{"formula": "orthorhombic MoNb7N8", "sg": "Pmm2, No. 25", "case": "neutral Nb vacancy (site 5 of 5), 32 atoms/cell", "xc": "r²SCAN", "mean outward relaxation of the nearest neighbours around the defect [Å]": 0.044, "maximum host-atom displacement [Å]": 0.073}
{"formula": "Li2PtOsO6", "sg": "R-3", "case": "Nb substituting for Os, 1 in 4", "xc": "GGA-PBE", "D(E) averaged from about 0.4 eV below to about 0.4 eV above E_F [states/eV per atom]": 0.369}
{"formula": "orthorhombic Ge2SSe", "sg": "Pmc21, No. 26", "case": "nanosheet, 1-layer slab", "xc": "vdW-DF", "E_vac − E_CBM [eV]": 3.20}
{"formula": "trigonal Sn4S5Se3", "sg": "P3m1, No. 156", "case": "Ta on the Sn site (site 2 of 4), x_Ta = 25%", "xc": "PBE+D3(BJ)", "remark": "doubtful", "total magnetic moment per cell [μB]": 0.469, "max. atomic spin moment m_s [μB]": 0.299}
{"formula": "MoWTe4", "case": "neutral Mo-on-W antisite defect in a sheet, in-plane strain ε_xx = ε_yy = +0.8%, 36 atoms per cell", "xc": "DFT-LDA", "calculated width of the largest electronic gap close to E_F [eV]": 1.005, "calculated gap between the highest occupied and lowest unoccupied levels [eV]": 1.005}
{"formula": "Sn3S4Se2", "case": "P substituting for S (site 2 of 4) in a sheet, 1 in 12", "xc": "GGA-PBEsol", "remark": "doubtful", "total magnetic moment per cell [μB]": 0.500, "max. atomic spin moment m_s [μB]": 0.081}
{"formula": "monoclinic PtNi", "sg": "C2/m, No. 12", "case": "(100) facet, 17.4 Å thick film", "xc": "GGA-PBEsol", "remark": "doubtful: it includes the strain energy of another functional's geometry", "surface energy γ [J/m²]": 2.34}
{"formula": "rhombohedral ZrSSe", "sg": "R3m, No. 160", "case": "nanosheet, thickness of 3 layers", "xc": "DFT-LDA", "remark": "doubtful", "VBM depth below vacuum [eV]": 6.11}